{"compound": "monoclinic HfO2", "space_group": "P21/c", "system": "interstitial N, net spin 0 μB at charge +1 and 1 μB at charge 0, in a metastable form at charge 0", "method": "r²SCAN", "offset ΔQ of the potential energy curve minima for charge states +1 and 0 [amu^½ Å]": 4.79, "maximum ionic displacement between the +1 and 0 charge states [Å]": 0.64}
{"compound": "gaseous Zn(Me-amd)", "system": "name: (N,N'-dimethylacetamidinato)zinc", "method": "ωB97X-D3(BJ)", "shortest Zn–N bond length (central atom to ligand) [Å]": 2.064, "center-to-ligand d_max(Zn–N) [Å]": 2.069, "angle subtended at Zn by two N atoms [°]": 65}